First-principles data

1. In3GaN4 [I-42m]: derived from HSE06 and from an estimate of the branch point (r²SCAN) EBP − E_CBM (shifted) 0.76 eV
2. TiSi(110) [Pnma] deposited on BaSnO3(110) [Pm-3m]: r²SCAN+rVV10 (remark: this method failed a lab check: work of separation) work of separation 2.33 J/m2